Simulation summary

According to DFT (r2SCAN), tetragonal MgBeSiO$_4$ (I$\bar{4}$, No. 82) has a D$_{calc}$ of 2.85 g/cm³.

At the r2SCAN+U level, orthorhombic FeAsO$_4$ (Pmn2$_1$, No. 31) shows a D$_{calc}$ of 4.85 g/cm³. When FeAsO4 (monoclinic, P21/c) is measured, the density is 4.32 g/cm³ (single crystal, specific gravity).

At the DFT (r2SCAN) level, tetragonal EuOs$_4$B$_4$ (P4$_2$/n, No. 86) shows a D$_{calc}$ of 13.87 g/cm³, an energy above the convex hull of competing phases of -14 meV atom⁻¹, a cohesive energy E$_c$ of 6.97 eV per atom and a DOS at E$_F$ of 0.64 per eV per atom.

According to rev-vdW-DF2, MoSCl (P-1) has a D$_{calc}$ of 4.66 g/cm³ and an energy above the convex hull of competing phases of 39 meV atom⁻¹.

According to r2SCAN+rVV10, monoclinic RbGeCl$_3$ (P2$_1$/m, No. 11) has a D$_{calc}$ of 2.97 g/cm³, an energy above the convex hull of competing phases of -28 meV atom⁻¹ and a cohesive energy E$_c$ of 3.33 eV per atom.

According to r2SCAN+rVV10, rhombohedral Tl$_2$Ba$_2$O$_3$ (R$\bar{3}$m, No. 166) has a D$_{calc}$ of 7.92 g/cm³ and a cohesive energy E$_c$ of 4.44 eV per atom.

According to DFT (r2SCAN), trigonal ZrTa$_3$N$_2$ (P31m, No. 157) has a D$_{calc}$ of 13.23 g/cm³, an energy above the convex hull of competing phases of 39 meV atom⁻¹, a cohesive energy E$_c$ of 7.65 eV per atom and a DOS at E$_F$ of 0.31 per eV per atom.

At the DFT (r2SCAN) level, rhombohedral Na$_3$AuS$_2$ (R$\bar{3}$c, No. 167) shows a D$_{calc}$ of 3.95 g/cm³, an energy above the convex hull of competing phases of -26 meV atom⁻¹ and a cohesive energy E$_c$ of 3.16 eV per atom.